Calculations on LaCrAs2 (R-3m) with GGA-PBEsol yield a bulk modulus B0 of 88 GPa. With r²SCAN, we obtain for tetragonal Cu1 Mo1 Rh2 (No. 139) a bulk modulus B0 of 263 GPa. Calculations on orthorhombic As1 S1 Sb3 Sc5 (No. 44) with MACE-MPA-0 (machine-learned potential) yield a bulk modulus B0 of 68 GPa. Calculations on hexagonal Al3 Cu1 Ti2 (No. 194) with GGA-PBEsol yield a bulk modulus B0 of 126 GPa. With PET-OMAD-S (machine-learned potential), we obtain for rhombohedral ordered Ta0.5Nb0.5C (No. 160) a bulk modulus B0 of 293 GPa. Calculations on Pd2CoNiSn8 (I4/mmm) with PET-OMat-S (machine-learned potential) yield a bulk modulus B0 of 74 GPa. Calculations on WC-type MoC with SevenNet-l3i5 (machine-learned potential) yield a bulk modulus B0 of 368 GPa. With MACE-MPA-0 (machine-learned potential), we obtain for orthorhombic Mo5 Ni4 Ru6 Ta1 (No. 42) a bulk modulus B0 of 266 GPa. Calculations on WFe5Al4 (P4/mmm) with PET-OMat-S (machine-learned potential) yield a bulk modulus B0 of 180 GPa. With HSE, we obtain for orthorhombic Ir1 Nb6 W1 (No. 38) a bulk modulus B0 of 228 GPa. Calculations on orthorhombic ordered Hf1.25Zr0.75N2O (No. 44) with MACE-MPA-0+D3(BJ) (machine-learned potential) yield a bulk modulus B0 of 132 GPa. With GGA-PBEsol, we obtain for tetragonal Mn3 Si4 (No. 139) a bulk modulus B0 of 228 GPa. Calculations on tetragonal Al1 Ba2 O1 Sr1 (No. 123) with HISS yield a bulk modulus B0 of 37 GPa. With PET-OMat-S+D3(BJ) (machine-learned potential), we obtain for monoclinic Ga2 Mg1 Se2 Te2 (No. 5) a bulk modulus B0 of 35 GPa. With PET-OMat-S (machine-learned potential), we obtain for tetragonal Ba2 La1 Rh1 (No. 129) a bulk modulus B0 of 17 GPa. With GGA-PBEsol, we obtain for monoclinic Cl1 I1 P1 Sb1 Sr4 (No. 10) a bulk modulus B0 of 28 GPa. Calculations on orthorhombic ordered Cd0.25Hg0.75S0.5Te0.25Se0.25 (No. 38) with GGA-PBEsol yield a bulk modulus B0 of 52 GPa. Calculations on monoclinic Ag1 Au2 Rb1 Se2 (No. 12) with HSE yield a bulk modulus B0 of 10 GPa. Calculations on Co7Cu (R-3m) with GGA-PBEsol yield a bulk modulus B0 of 230 GPa. Calculations on CsAuS2 (P4/mbm) with HSE yield a bulk modulus B0 of 24 GPa. With GGA-PBEsol, we obtain for Au2InSn (R3m) a bulk modulus B0 of 73 GPa. With HSE, we obtain for orthorhombic As1 Ge1 Mg1 P1 (No. 24) a bulk modulus B0 of 67 GPa. Calculations on Y2BiTe (R-3m) with MACE-MPA-0 (machine-learned potential) yield a bulk modulus B0 of 54 GPa. With PET-OMat-S+D3(BJ) (machine-learned potential), we obtain for monoclinic Ga2 S1 Se2 (No. 8) a bulk modulus B0 of 36 GPa. Calculations on monoclinic Ga5 In1 S1 Se5 (No. 8) with PET-OMAD-S+D3(BJ) (machine-learned potential) yield a bulk modulus B0 of 38 GPa. With MACE-MPA-0 (machine-learned potential), we obtain for orthorhombic La3 Ni1 Pt2 Sn2 Zn1 (No. 38) a bulk modulus B0 of 79 GPa. Calculations on monoclinic ordered HgSe0.2Te0.8 (No. 8) with Stillinger-Weber (force field) yield a bulk modulus B0 of 44 GPa. With rVV10, we obtain for TaMoWReSe8 (Pmm2) (remark: doubtful: the cells may be in different spin or electronic states, so their differences needn't come from the stated change) a bulk modulus B0 of 49 GPa. Calculations on MgZrPtAg (F-43m) with EAM (force field) yield a bulk modulus B0 of 146 GPa. With PET-OMat-S (machine-learned potential), we obtain for tetragonal Ag2 Al2 Co1 (No. 107) a bulk modulus B0 of 107 GPa. With PET-OMat-S (machine-learned potential), we obtain for monoclinic Ag1 Cu3 Ge2 Se8 Zn2 (No. 5) a bulk modulus B0 of 57 GPa. Calculations on HfZr3Nb (P-1) with SevenNet-l3i5 (machine-learned potential) yield a bulk modulus B0 of 92 GPa.